Task: estimate the r2SCAN result for trigonal SrBi₂O₆ (space group P-31m) (under 6 GPa).
Answer: volume change -6.772 %

Q: What does r2SCAN give for trigonal BaTa₂Se₆ (space group P-31m)?
A: The E_f is -1.14 eV/atom.

Task: estimate the r2SCAN result for tetragonal TaIr (space group I4₁/amd).
Answer: ab-plane ρ × λ 11.47 10⁻¹⁶ Ω m² and out-of-plane (c-axis) ρλ product 12.19 10⁻¹⁶ Ω m²

Q: What does r2SCAN+D3(BJ) give for monoclinic Mo₃S₃SeTe₂ (space group Cm)?
A: The unit-cell edge length a is 5.724 Å, the b lattice parameter is 9.896 Å, the unit cell dimension c is 6.864 Å, the crystal density is 6.331 g/cc, the mean nearest-neighbor separation is 2.484 Å and the interaxial angle β in the conventional cell is 104.3 degrees.

Q: What does PBEsol give for TiSi2-type RuAl₂ (under 3 GPa) (remark: doubtful: the gap is so narrow that the bands may be crossed or inverted)?
A: The calculated lowest direct band-gap energy E_dir is 1.254 eV.

Task: estimate the r2SCAN+D3(BJ) result for LuBrI2 (space group P21/m).
Answer: lowest zone-centre optic mode frequency (negative when imaginary) 30.15 cm^-1

Q: What does r2SCAN give for V2Ni (space group P-3m1)?
A: The D(E) averaged from about 0.2 eV below to about 0.2 eV above E_F is 1.417 states/eV per atom.

Task: estimate the LDA result for rhombohedral Mn₃Mg₂STe₄ (space group R3m) (remark: not the ground state).
Answer: total magnetic moment per atom 1.50 μB/atom

Q: What does LDA give for tetragonal Cd₂GeSiSb₄ (space group I-4) (remark: doubtful: it includes the strain energy of another functional's geometry)?
A: The E_f is 0.08 eV/atom.

Q: What does PBEsol give for cubic HfPdZn₂ (space group F-43m)?
A: The D(E) averaged from about 0.2 eV below to about 0.2 eV above E_F is 0.402 states/eV per atom, the mean Fermi velocity ⟨v_F⟩ is 4.771 10⁵ m/s, the Voigt–Reuss–Hill shear modulus is 26.64 GPa, the E_VRH is 75.27 GPa, the elastic modulus C11 is 152.5 GPa and the elastic modulus C12 is 139.0 GPa.

Q: What does PBEsol give for triclinic MgTlAlSeTe₃ (space group P1)?
A: The CBM effective mass is 0.30 mₑ.

Q: What does PBEsol give for monoclinic Zr₂RuGe (space group P2₁/m)?
A: The θ_D from the mean sound velocity is 308.2 K.